Simulation summary

| Compound | Case | Method | Remark | Lower end of the estimated range of log10 of the TiN(100) versus Si3N4 uptake-rate ratio at 150 °C | Upper bound on log10(r_TiN(100)/r_Si3N4) at 150 °C |
|---|---|---|---|---|---|
| adsorbate-free TiN(100) versus a-Si3N4 with coverages of 4.3 NH2 nm⁻² and 4.3 NH nm⁻² | initial uptake of bis(ethylcyclopentadienyl)ruthenium after the inhibitor 1,3-dimethylimidazol-2-ylidene (100 Pa; a full layer wherever it stays), gas-phase precursor at a pressure of 10 Pa | transition-state theory on optB88-vdW//r2SCAN+rVV10 (no better than guessing on published processes) | r2SCAN+rVV10 missed its lab check on sticking probabilities; first steps on ideal surfaces, not a film's selectivity; one patch of a glass that a learned potential made; the limits are for a further step that takes 1 s or no time; the slab has a lower form; this approach missed its lab check on selectivity; uptake on Si3N4 is rough; uptake on TiN(100) is rough | 14.2 | 17.1 |